Computed values

According to r²SCAN, HfTi₂VO₈ (Pm) (+2.4% strain along [100], no Poisson relaxation) has a mean NN distance of 1.920 Å, a smallest first-neighbour distance of oxygen of 1.794 Å and a maximum first-shell bond length around oxygen of 2.152 Å.

According to r²SCAN, Th₃Si₂ (P4/mbm) ((100) plane strained biaxially by +2%, remaining dimensions unchanged) has a mean NN distance of 2.907 Å, a smallest first-neighbour distance of thorium of 3.146 Å and a maximum first-shell bond length around thorium of 3.624 Å.

According to rev-vdW-DF2, MnPS₃ (C2/m) ((001) plane strained biaxially by +3%, remaining dimensions unchanged) has a mean NN distance of 2.170 Å, a smallest first-neighbour distance of sulfur of 2.058 Å and a maximum first-shell bond length around sulfur of 2.060 Å.

According to GGA-PBEsol, CoTiNiAl (Pmmm) (same cell size and shape as CoPtNiAl) has a mean NN distance of 2.572 Å and an average nearest-neighbor distance at the 12-coordinate Ti site of 2.585 Å.